First-principles data

diamond(100)-(2×1) with 1 H per dimer carbon (2 per dimer), etch step (*C)2(*CH)CH + HF(g) + HF(g) → (*C)2(*CH)CF + HF(g) + H2(g) (HF replacing H, with a second HF as the proton's relay), simulation box with 1.01 nm² in-plane area | HSE06-D3(BJ)//r2SCAN+rVV10 with a ωB97M-V cluster correction (remark: r2SCAN+rVV10 missed its lab check on barriers; the saddle may be that of another motion) | activation energy from the adsorbed state 3.40 eV | saddle-point energy relative to the separated-reactant asymptote 2.94 eV | reverse barrier from the adsorbed products 2.59 eV
β-Si<sub>3</sub>N<sub>4</sub> (0001) surface with OH and NH densities of 6.0 and 6.0 nm⁻², respectively, reaction O-H* + ZnEt2 → O-ZnEt* + C2H6 (first ligand exchange), slab model with a 1.50 nm² lateral cell | ωB97M-V//r2SCAN+rVV10 (remark: not checked against measurements) | E<sub>ads</sub> of the unreacted molecule (negative = bound) -0.67 eV | net reaction energy including product desorption, from separated reactants to separated products -1.30 eV | reaction energy ΔE, separated reactants → separated products, at the most favorable site found -1.36 eV | reaction energy from separated reactants to adsorbed products, before desorption -1.60 eV | energy of desorption of the gaseous product 0.30 eV
polar Pca2_1 ZrO<sub>2</sub>(001) slab between the Ti faces of two TiN(111) electrodes shorted together, 8 cation planes thick, rock-salt TiN strained to fit the film, abrupt single-domain model, polarization counted from cubic fluorite, with 1/2 O added and 1/2 H added for each outermost cation at its top interface, polarized away from the top interface | PBEsol on r2SCAN+rVV10 geometries (remark: not checked against measurements; a band edge is near the Fermi level in r2SCAN+rVV10, so carriers may spill into the film; electrons in the film probably pin an interface's barrier; a band edge is near the Fermi level in r2SCAN+rVV10, so carriers may spill into the film in the reference capacitor; electrons in the film probably pin an interface's barrier in the reference capacitor) | change in electron barrier height at the top interface relative to the stoichiometric interface 0.00 eV
reaction Rh(EtCp)(chd)* + O* → Rh(cyclo[CH2CHCHCHCHCH])(EtCp)* + OH* on Rh(211) precovered with 7.9 O per nm², 1.78 nm² cell, chd: 1,3-cyclohexadiene | rev-vdW-DF2 (remark: this method missed its lab check on clean surfaces' barriers; the surface itself rearranges; the layer rearranges into a higher form than its reference, and a lower one may exist; the barrier may be too low, as DFT didn't follow the whole path; the clean surface's cell may differ in width) | change in transition-state energy from the clean surface, with both energies relative to the gas 1.91 eV
B at the Σ5 (001) twist grain boundary in bcc W, one solute atom per 1.00 nm² | DFT (r2SCAN) (remark: this method missed its lab check) | minimum segregation energy over all sites, relative to an interstitial site in bulk W (negative if bound) -4.51 eV
zinc-blende GaAs [F-43m], Ga on As's site next to O on As's site, charge 0, spin 1/2, about C1 symmetry, nucleus: O with 3 Ga at 1.98 to 2.03 Å, part of the defect, 3.97 Å from the atom with the most spin | r2SCAN on HSE06 geometries (remark: in a test radical the isotropic part was over 25% off the all-electron value) | ¹⁷O Fermi contact term 2.45 MHz | anisotropic ¹⁷O hyperfine coupling constant b (A∥ = a + 2b) 0.26 MHz
amorphous In-Ga-Zn oxide (In:Ga:Zn = 2:1:1), O atom (neighbours Ga at 1.92 Å (which has 5 O), In at 2.06 Å (4 O), Zn at 2.07 Å (4 O), Zn at 2.08 Å (4 O); 3.68 Å from the defect) at an O vacancy holding one H (charge 0; as H on metal; the missing O was bonded to 3 In and 1 Zn; nearest metals In at 2.0 Å, In at 2.1 Å, In at 2.4 Å, Zn at 2.5 Å and Zn at 3.5 Å) | LAK on r2SCAN geometries (remark: not checked against measurements; a learned potential made the glass; it may ionize in a larger cell; this form is never the stable one in HSE06) | contact hyperfine parameter for O-17 -47.6 MHz | principal value of A(¹⁷O) with the smallest magnitude -37.9 MHz | ¹⁷O hyperfine principal value (intermediate in magnitude) -38.2 MHz | ¹⁷O hyperfine principal value (largest in magnitude) -66.7 MHz
a-HfO<sub>2</sub> on a-SiO<sub>2</sub>, Si atom (bonded to 4 O at 1.59 to 1.67 Å; 2.2 Å from the defect's centre; 1.0 Å into the amorphous SiO2 from the interface) at interstitial H (charge +1; 0.1 Å into the amorphous SiO2 from the interface) in a stack | r2SCAN ΔSCF on HSE06 geometries (remark: atoms' shifts narrowly missed their lab check; one small model of the interface; the frozen core made Si's shifts 12% too large in test molecules) | defect-induced shift in the Si 2p binding energy of the same atom 1.02 eV
hydroxylated m-ZrO<sub>2</sub>(001) with 7.5 bridging OH/nm², band of the bend of OH bonded to two Zr (the 2nd highest in wavenumber of 4 such; 3 modes per cell) at the reacting site after the step O-H* + HfCl4 → O-HfCl3* + HCl, computational cell 1.1 nm² in area | DFT (PBEsol) (remark: such values missed their lab check in r2SCAN+rVV10; the product may have lower forms) | harmonic freq. (intensity-weighted avg.) 713 cm^-1
clean Ru(0001), band of the scissor of CH2 bonded to N and Ru (mixed with the umbrella of CH3 bonded to N; one mode per cell) at the reacting site after the step NMe2* → MeN=CH2* + H* (earlier: NMe2 is adsorbed alone), computational cell 1.0 nm² in area | rev-vdW-DF2 (remark: such values missed their lab check in r2SCAN+rVV10; the product may have lower forms) | harmonic frequency 1399 cm^-1
amorphous In-Ga-Zn-O (In:Ga:Zn = 1:3:6), Ga atom (neighbours O at 1.83, 1.87, 1.88 and 1.93 Å; nearest metal Ga at 2.93 Å; 4.08 Å from the defect) at an O vacancy holding one H (charge 0; as H on metal; the missing O was bonded to 1 Ga and 3 Zn; nearest metals Zn at 1.8 Å, Zn at 2.0 Å, Ga at 2.2 Å, Zn at 2.5 Å and Zn at 3.2 Å) | LAK on r2SCAN geometries (remark: a learned potential made the glass; this form is never the stable one in HSE06) | s-orbital spin population in the atom's PAW sphere 0.007 electrons | l = 1 projected spin population in the atom's PAW augmentation sphere 0.006 electrons | d spin density integrated over the atom's PAW sphere 0.005 electrons
monolayer SnSe2 on a polar monolayer of CuBiP2Se6, √3×√3 on 1×1 cells, rotated by 30°, the polar layer strained to fit, the polar layer's dipole away from SnSe2, which lies on its side without the Cu | optB86b-vdW (remark: not checked against measurements) | vacuum-to-vacuum electrostatic potential step (top minus bottom) -0.468 V
4H-SiC [P63mc], Cl on C's site next to a vacancy of Si, on the hexagonal site of Si and the quasi-cubic site of C, net spin 1 μB at charge +2 and 2 μB at charge +1 | HISS (remark: the spin is unsure; may be a broken-symmetry spin state; such values missed their lab check) | vertical emission energy for recombination of a conduction band electron with the defect in charge state +2 2.01 eV | vertical photoionization energy for electron emission from charge state +1 2.82 eV | vertical emission energy for recombination of a valence band hole with the defect in charge state +1 0.86 eV | vertical photoionisation energy for hole release from charge state +2 1.67 eV
2H-WSe2 [P63/mmc], interstitial H, net spin 0 μB at charge +1 and 1 μB at charge 0 | DFT (r2SCAN) (remark: such values missed their lab check) | E<sub>rel</sub> (q = +1, from the q = 0 geometry) 0.16 eV | Huang–Rhys factor in charge state +1, starting from the geometry of charge state 0 9.5 | effective vibrational quantum ħΩ at charge +1 along the generalized coordinate Q between charge states +1 and 0 16 meV | effective vibrational quantum ħΩ at charge 0 along the generalized coordinate Q between charge states +1 and 0 8 meV | FWHM at 0 K of the luminescence from hole capture by a centre of charge 0 0.15 eV
a-InGaO (In:Ga = 1:5), O atom (of a hydroxyl; neighbours Ga at 1.94 Å (which has 5 O), Ga at 2.02 Å (5 O); H at 0.974 Å; 0.97 Å from the defect) at interstitial H (charge +1; as a hydroxyl; nearest metals Ga at 2.4 Å, Ga at 2.5 Å, Ga at 2.9 Å, In at 3.0 Å and Ga at 3.1 Å), broadened by 1 eV, energy scale aligned to the experimental peak of ZnO | LAK with a full core hole on r2SCAN geometries (remark: not checked against measurements; a learned potential made the glass; includes a lasting rearrangement of the glass) | O K-edge absorption cross section at the 1st of 3 peaks 1.38 Mb | σ<sub>peak</sub> (O K-edge, 2nd of 3 peaks) 1.17 Mb | peak absorption cross section σ<sub>peak</sub> at the oxygen K edge (3rd peak out of 3) 0.68 Mb
hydroxylated monoclinic HfO2(-111), with 2.3 terminal OH and 2.3 bridging OH per nm², reaction O-H* + VO(OiPr)3 → O-VO(OiPr)2* + iPrOH (first ligand exchange), 1.31 nm² cell | r2SCAN+rVV10 | TS distance between the H and O atoms that become bonded 1.09 Å | TS distance between the V and O atoms that become bonded 1.94 Å | d(O–H) at the TS (bond cleaved) 1.37 Å | d(V–O) at the TS (bond cleaved) 2.13 Å | lower bound on the imaginary vibrational wavenumber of the transition state 80 cm^-1